Formula, Symmetry, System, Functional, Result
ordered W0.5Mo0.5Te2, "Pmn2_1, no. 31", "2D form, 1 ML", PBE+D3(BJ), density of states within about 0.2 eV of the Fermi level 0.195 states/eV per atom
Mg2ZnO3, Immm, -, r²SCAN, calculated band gap 3.40 eV
ordered InP0.8Sb0.2, "I-4m2, no. 119", "(1 0 0) slab, slab thickness = 8.5 Å", optB88-vdW, calculated smallest direct gap 0.686 eV
GaAl2P3, "Imm2, no. 44", "(0 1 0) slab, slab thickness = 11.6 Å", r²SCAN, ionization energy 5.83 eV